Formula; System; Functional; Remark; Result
gas-phase reaction Ga(NiPr2)3 → GaH(NiPr2)2 + iPrN=CMe2; -; ωB97M-V//PBE0-D3(BJ); not checked against measurements; "one-step enthalpy of the transition state relative to the reactants at 298 K 150.6 kJ/mol; one-step free-energy barrier, ΔG‡, at T = 298 K and p = 1 bar 156 kJ/mol; one-step free-energy barrier, ΔG‡, at T = 500 K and p = 1 bar 158 kJ/mol; one-step free-energy barrier, ΔG‡, at T = 700 K and p = 1 bar 160 kJ/mol"
rhodium–mercury neutral-atom pair in isolation; lowest electronic state found, interaction energy divided by the bare nuclear Coulomb repulsion; scalar-relativistic r2SCAN; not checked against measurements; "screening function of the repulsive pair potential at 1.5 Å 0.000964; screening function of the repulsive pair potential at 1.6 Å 0.000663; screening function of the repulsive pair potential at 1.8 Å 0.000294; screening function of the repulsive pair potential at 2 Å 0.000112; screening function of the repulsive pair potential at 2.2 Å 2.07e-05; screening function of the repulsive pair potential at 2.4 Å -1.56e-05"
bare Pt(111); one impact of a neutral 6.8 eV Xe atom, incident at 45° from the normal, on a line that passes 0.89 Å from Pt at the top and 1.11 Å from Pt at the top, slab at 0 K; r2SCAN molecular dynamics; "not checked against measurements; one trajectory, not a mean"; number of slab bonds that remain broken 0.00
homogeneous gas reaction in which CuCl and SiH(CH₃)₃ swap ligands to yield CuH and SiCl(CH₃)₃; -; ωB97M-V//ωB97X-D3(BJ); -; "transmission coefficient κ (Eckart tunneling, highest TS, 100 °C) 1; transmission coefficient κ (Eckart tunneling, highest TS, 200 °C) 1; transmission coefficient κ (Eckart tunneling, highest TS, 300 °C) 1; transmission coefficient κ (Eckart tunneling, highest TS, 400 °C) 1"